RPBE ΔSCF on r2SCAN+rVV10 geometries run on clean W(110), I atom (in I3Ti; bonded to Ti, and to W of the surface) of reacted TiI4 (split into I3Ti (on W) and I (on W)), coverage 0.88 per nm² (remark: not checked against measurements; other products may be lower) finished: core-level I 3d5/2 binding-energy shift (relative to I bonded to Ti in gaseous titanium tetraiodide, after adding the adsorbate-free surface's work function) = -1.56 eV